First-principles data

PBEsol predicts that the band of the O-H stretch of hydrogen-bonded OH bonded to Si (one mode per cell) at the reacting site after the step O-H* + SiMe3(NMe2) → O-SiMe3* + HNMe2 on β-Si3N4(0001) with 6.0 OH and 6.0 NH per nm² (1.5 nm² cell) (remark: not checked against measurements; the product may have lower forms) has a surface-normal component of the infrared intensity per cell of 7.7 km/mol.
r2SCAN+rVV10 gives the band of the rock of CH3 bonded to Ge (2 modes per cell) at the reacting site after the step SiH3CH3(g) → SiH3* + CH3* (at the two atoms of one dimer (bare Ge and bare Ge)) on otherwise H-covered Si(001)-2×1 (2.4 nm² cell) (remark: not checked against measurements; the product may have lower forms) a surface-normal component of the infrared intensity per cell of 0.2 km/mol.
r2SCAN+rVV10 gives the band of the bend of OH bonded to Ga and In (the higher in wavenumber of 2 such; one mode per cell) at the reacting site after the step O-ZrCl3* + H2O → O-ZrCl2(OH)* + HCl (earlier: ZrCl4 binds at O-H and loses Cl as HCl) on amorphous InGaZnO4 with 6.9 OH per nm² (1.2 nm² cell) (remark: not checked against measurements; one small patch, and a learned potential made the glass; other bonds also changed, which the equation doesn't show; the product may have lower forms) a surface-normal component of the infrared intensity per cell of 5.5 km/mol.
rev-vdW-DF2 predicts that the band of the Si-O stretch of OH bonded to Si (mixed with the bend of OH bonded to Si; motion of the slab's own bonds; the lower in wavenumber of 2 such; one mode per cell) at the reacting site after the step Zr-O-H* + HfCl4 → Zr-O-HfCl3* + HCl (earlier: ZrCl4 binds at O-H and loses Cl as HCl, then H2O replaces the grafted group's Cl with OH, releasing HCl (three times)) on (101) surface of α-cristobalite SiO2 with 4.9 Q³ silanols/nm² (1.6 nm² cell) (remark: not checked against measurements; the product may have lower forms) has a surface-normal component of the infrared intensity per cell of 0.0 km/mol.
PBEsol predicts that the band of the bend of OH bonded to two Al (the highest in wavenumber of 3 such; one mode per cell) at the reacting site after the step O-SiMe3* + Al2Me6 → O-Al2Me5* + SiMe4 (earlier: SiMe3(NMe2) binds at O-H and loses NMe2 as HNMe2) on hydroxylated α-Al2O3(0001) (15.3 bridging OH/nm²) (1.4 nm² cell) (remark: not checked against measurements; the product may have lower forms) has a surface-normal component of the infrared intensity per cell of 1.8 km/mol.
r2SCAN+rVV10 predicts that the band of the antisymmetric W-F stretch of F bonded to W (one mode per cell) at the reacting site after the step WF6 → WF5* + F* on Ru(0001) surface with a (2×2) overlayer of O in hcp hollows at 0.25 ML coverage (1.0 nm² cell) (remark: not checked against measurements; the product may have lower forms) has a surface-normal component of the infrared intensity per cell of 3.1 km/mol.
rev-vdW-DF2 predicts that the band of the Hf-O stretch of O bonded to three Hf and Mo (mixed with the Mo-O stretch of O bonded to three Hf and Mo; one mode per cell) at the reacting site after the step MoCl5 → MoCl4* + Cl* on adsorbate-free (-111) face of monoclinic-phase HfO2 (1.3 nm² cell) (remark: not checked against measurements; the product may have lower forms; less sure, as it couples to atoms that were held) has a surface-normal component of the infrared intensity per cell of 39 km/mol.